tetragonal Sc2ZrZn [P4/mmm, tetragonal] by DFT-r2SCAN => Vzz at the Sc nucleus -0.60 ×10²¹ V/m², ηQ(Sc) 0.00, modulus of the scandium nuclear quadrupole coupling e²Qq/h 3.21 MHz, max. NQR freq. (Sc) 0.688 MHz, Vzz at the Zr nucleus -0.05 ×10²¹ V/m², ηQ(Zr) 0.00
hexagonal YRh2Sn [P63/mmc, hexagonal] by DFT-r2SCAN => Vzz at the Y nucleus -5.75 ×10²¹ V/m², ηQ(Y) 0.00, Vzz at the Rh nucleus -2.85 ×10²¹ V/m², ηQ(Rh) 0.00, Vzz at the Sn nucleus 14.5 ×10²¹ V/m², ηQ(Sn) 0.00
monoclinic CaMn3P2 [C2/m, monoclinic] by DFT-r2SCAN => Vzz at the Ca nucleus 2.72 ×10²¹ V/m², ηQ(Ca) 0.38, modulus of the calcium nuclear quadrupole coupling e²Qq/h 2.68 MHz, max. NQR freq. (Ca) 0.566 MHz
Ba3Zn2Ga9 [Immm] by DFT-r2SCAN => Vzz at the Zn nucleus 2.26 ×10²¹ V/m², ηQ(Zn) 0.89, modulus of the zinc nuclear quadrupole coupling e²Qq/h 6.67 MHz, max. NQR freq. (Zn) 1.80 MHz
Ca2Y3NpN6 [C2/m] by DFT-r2SCAN => Vzz at the Ca nucleus -1.03 ×10²¹ V/m², ηQ(Ca) 0.29, modulus of the calcium nuclear quadrupole coupling e²Qq/h 1.01 MHz, max. NQR freq. (Ca) 0.215 MHz
orthorhombic RbPbPS4 [Pnma, orthorhombic] by r²SCAN+rVV10 => Vzz at the P nucleus 0.76 ×10²¹ V/m², ηQ(P) 0.52
CrNi3Sb4 [P-3m1] by DFT-r2SCAN => Vzz at the Cr nucleus -2.92 ×10²¹ V/m², ηQ(Cr) 0.00, modulus of the chromium nuclear quadrupole coupling e²Qq/h 10.6 MHz, max. NQR freq. (Cr) 5.29 MHz
orthorhombic BaMg5Sn2 [Immm, orthorhombic] by DFT-r2SCAN => Vzz at the Ba nucleus 6.63 ×10²¹ V/m², ηQ(Ba) 0.01, modulus of the barium nuclear quadrupole coupling e²Qq/h 37.9 MHz, max. NQR freq. (Ba) 18.9 MHz, Vzz at the Sn nucleus -2.86 ×10²¹ V/m², ηQ(Sn) 0.09